First-principles data

Si, oxygen interstitial paired with a substitutional gold impurity (O(i)–Au(Si)), charge 0, spin 1/2, about Cs symmetry, nucleus: Si with 4 Si at 2.35 to 2.36 Å, 2.36 Å from the atom with the most spin, mean of 2 alike by r2SCAN on HSE06 geometries (remark: the isotropic part lacks core polarization) → ²⁹Si a_iso -17.8 MHz, anisotropic ²⁹Si hyperfine constant b (A∥ = a + 2b) -3.90 MHz